First-principles data

* clean Ru(0001), band of the rock of CH3 bonded to three Ru (6 modes per cell) at the reacting site after the step AlMe2* → AlMe* + Me* (earlier: AlMe3 monomer dissociates at its bond to Me), lateral cell size 1.0 nm²: rev-vdW-DF2 (remark: such values missed their lab check in r2SCAN+rVV10; one Me had left the Al atom beforehand, which the equation doesn't show; the product may have lower forms) intensity-weighted mean harmonic frequency 447 cm^-1
* cubic SrTiO3 (space group Pm-3m), Ca on Ti's site: hybrid DFT (HSE06) (remark: a further charge may be stable) highest thermodynamically stable charge state 0.00 e, lowest stable defect charge state -2 e
* a-SiO<sub>2</sub> surface at a coverage of 4.1 OH/nm², band of the Si-O stretch of OH bonded to Si (the 2nd highest in wavenumber of 3 such; 2 modes per cell) at the reacting site before the step O-H* + O-SiMe2(NMe2)* → (O)2SiMe2* + HNMe2 (earlier: SiMe2(NMe2)2 binds at O-H and loses NMe2 as HNMe2), lateral cell size 1.5 nm²: r²SCAN+rVV10 (remark: not checked against measurements; one small patch, and a learned potential made the glass) out-of-plane IR intensity per cell 170 km/mol
* InGaZnO4 (R3m) with Zr on 4% of the In sites (4.9×10²⁰ cm⁻³), crystal with Ga and Zn in separate layers, periodic array of neutral dopants, at the undoped r2SCAN lattice, no spin-orbit coupling: TASK on r²SCAN geometries (remark: not checked against measurements) Ω<sub>cell</sub> × rms electron–dopant matrix element M<sub>kk</sub>′ for k and k′ 0.50 Å⁻¹ apart at 0.80 eV from the band edge 30 eV Å³
* elementary step CoH(PF<sub>3</sub>)<sub>4</sub>* → CoH(PF<sub>3</sub>)<sub>3</sub>* + PF<sub>3</sub>* on the Co/Si termination of CoSi(100) in the presence of 15.4 preadsorbed Si atoms/nm², simulation cell of 1.56 nm² in the surface plane: harmonic transition-state theory on RPBE//rev-vdW-DF2 (remark: the layer is metastable; a lower path, on which other bonds change too, may exist) log10(k<sub>rev</sub>/s⁻¹) at 300 °C, per site at unit coverages -1.6, log10 of the probability of reaction per surface impingement from the gas at 300 °C -20.8
* the gas-phase oxidative addition Ru(tmm)(CO)2 + PH3 → RuH(PH2)(tmm)(CO)2, tmm: trimethylenemethane: PW6B95-D3(BJ)//ωB97X-D3(BJ) (remark: the same calculation in ωB97M-V missed its lab check on transition metals' reaction enthalpies; a species has a lower, rearranged form; a species is a high-lying triplet, not what would really form) reaction enthalpy ΔH<sub>r</sub> (298 K) 95.7 kJ/mol
* NbOI<sub>2</sub>-type phase of monolayer NbOI<sub>2</sub>, at +4% strain along the metal-oxygen chain axis with the other axis held, uniform polarization reversal at fixed lattice: HSE06 on r²SCAN+rVV10 geometries (remark: not checked against measurements; not at this method's own saddle) switching barrier 247.11 meV per 8-atom cell
* H-saturated Si(001)-(2×1) surface, reaction GeH3(g) + H* → GeH4(g) (abstraction by a radical) at a surface Ge atom next to Si, periodic cell with a 2.36 nm² cross section: r²SCAN+rVV10 (remark: its k-points omit Γ, so the gap may be too wide) energy of the slab's lowest unoccupied state relative to the vacuum level after reaction and removal of any gas-phase product -4.08 eV
* a 4-atom Mo cluster on bare monoclinic ZrO2(-111), lowest form found, unreacted with the surface: r²SCAN+rVV10 (remark: this method missed its lab check) formation energy per atom with respect to bulk metal 2.54 eV, mean adsorption energy per atom relative to free atoms (positive = exothermic) 3.45 eV, E_2 + E_2 − E<sub>N</sub> (adsorbed clusters, N the total number of atoms) 3.09 eV
* fluorinated (-111) surface of monoclinic HfO<sub>2</sub> with 18.3 fluorine atoms per square nanometer, one impact of a neutral 25 eV Ar atom, impinging along the normal, lateral distances 1.88 Å to F raised 1.8 Å above the top and 1.18 Å to F raised 1.2 Å above the top, 0 K slab, depths referenced to the host's top atom (positive below, negative above): r²SCAN molecular dynamics (remark: the total energy wasn't well conserved; one trajectory, not a mean) kinetic energy (KE) of the bombarding particle after 1.2 fs 25.01 eV, kinetic energy (KE) of the bombarding particle after 7.1 fs 24.89 eV, kinetic energy (KE) of the bombarding particle after 13.1 fs 23.79 eV, kinetic energy (KE) of the bombarding particle after 19.3 fs 18.79 eV, kinetic energy (KE) of the bombarding particle after 22.1 fs 15.34 eV, kinetic energy (KE) of the bombarding particle after 27 fs 10.66 eV
* Ge in place of one Ti atom 4.2 Å below the Si-terminated C49-TiSi2(021) surface, axes a < c < b: rev-vdW-DF2 (remark: the real surface would probably be partly covered by its own adatoms) Δz of Ge from the topmost clean-surface atoms (positive outward) -3.79 Å, distance of Ge from the ideal lattice position 0.45 Å, nearest-neighbor Ge–Si distance 2.47 Å, Bader charge on Ge -0.01 e, maximum displacement of the host atoms 0.18 Å
* RuSi (space group Pm-3m), Rh substituting for Ru (Rh<sub>Ru</sub>): PBEsol on r²SCAN geometries (remark: not checked against measurements) solution energy of Rh relative to bulk Rh and bulk Ru 0.19 eV
* reaction Mo(CH3C(CH2)(CH3)N)((CH3)3CN)* → Mo((CH3)3CN)* + CH3C(CH2)(CH3)N* on Mo/Si-terminated tetragonal MoSi2(110): harmonic transition-state theory on r²SCAN+rVV10//rev-vdW-DF2 (remark: the same calculation in rev-vdW-DF2 missed its lab check on barriers) base-10 logarithm of the forward reaction rate constant in s⁻¹ at 200 °C -2.5, base-10 logarithm of the forward reaction rate constant in s⁻¹ at 300 °C 0.2, base-10 logarithm of the forward reaction rate constant in s⁻¹ at 400 °C 2.1, log10(k<sub>rev</sub>/s⁻¹) at 300 °C, per site at unit coverages 4.7
* w-AlN, Hf–Mg complex (Hf<sub>Al</sub>–Mg<sub>Al</sub>), most favourable atomic arrangement for each defect charge: hybrid DFT (HSE06) (remark: not checked against measurements) lowest eigenvalue of the elastic dipole tensor in charge state -1, with the Fermi level at the VBM (positive for lattice expansion) 9.3 eV, second-largest principal value of the elastic dipole tensor P<sub>ij</sub> at q = -1 with the Fermi level at the valence band edge (positive sign for expansion) 24.2 eV, highest elastic dipole principal value for the defect with charge -1, Fermi level at the top of the valence band (expansion positive) 24.7 eV
* the reaction Al(CH3)3* → Al(CH3)2* + CH3* on Pt(111): rev-vdW-DF2 (remark: a reactant or product has no intact minimum; further bonds break past the saddle) Al–C distance in the transition state, breaking bond 2.92 Å, abs(ν<sub>imag</sub>) at the TS, rigid slab 80 cm^-1, total net Bader charge of the adsorbed species in the TS geometry 1.28 e, ΔE<sub>ZPE</sub>‡ for the forward reaction -0.01 eV
* fluorinated α-phase Al<sub>2</sub>O<sub>3</sub>(0001) with 10.2 F per square nanometre, ligand transfer F* + GaCl3 → Cl* + GaFCl2, which hands Cl to a top Al atom (originally bonded to 2 O and 2 F), lateral cell area of 1.37 nm²: r²SCAN+rVV10 (remark: this method missed its lab check on barriers; a higher saddle may lie on the way; a more strongly bound state lies off this path; the starting site has a lower form) overall energy barrier, desorption included (largest energy rise from any state to any later state) 1.71 eV